First-principles data

At the SevenNet-0 (machine-learned potential) level, Ac2 H4 S1 (R-3m) shows an elastic stiffness constant C44 of 16.91 GPa, a νH of 0.386, a speed of sound (longitudinal, polycrystalline) of 3.745 km/s, an isotropic aggregate VS of 1.614 km/s and an elastic Debye temperature θD of 211.6 K. According to r2SCAN+rVV10, Ge4 Pt1 V2 (R-3m) (same cell size and shape as PtNi2Ge4) has a density of electronic states g(E) within roughly 0.2 eV on either side of the Fermi level of 0.536 states/eV per atom, a spin polarization near EF of 79.07 % and a largest atomic spin magnetic moment of 1.875 μB. At the DFT-r2SCAN level, Au1 Hf1 Ni2 Zr1 (Cmmm) (+2% (001) biaxial strain) shows a V/N of 16 Å³/atom. At the DFT-HSE06 level, hafnium germanate (HfGeO4) (Cmmm) (-2.4% (100) biaxial strain) shows a longest O bond length in the first coordination shell of 2.041 angstrom and a strain perpendicular to the (100) plane of 1.235 %.